Simulation summary

Crystal & Symmetry & Method & Result & experimental value \\
\hline
BaNi2Al9 & P6/mmm & DFT (r2SCAN) & a-axis resistivity at 300 K 30 μΩ·cm; c-axis resistivity at 300 K 20 μΩ·cm & - \\
PtSe2 & R-3m & r2SCAN+rVV10 & averaged Pt self-IFC 302 N/m; averaged Se self-IFC 156 N/m & - \\
ordered SiSe1.5S0.5 & Cm & DFT (r2SCAN) & Kurtz–Perry effective second-harmonic generation coefficient d_KP 0.96 pm/V; max. d_SHG (all polarizations parallel) 2.25 pm/V; Miller's delta 0.021 pm/V & - \\
Sr2LaSbO6 & R-3 & DFT (r2SCAN) & static dielectric constant ε_0 19.6 & Sr2LaSbO6 (cubic): static permittivity 13.6 (at 1 MHz) \\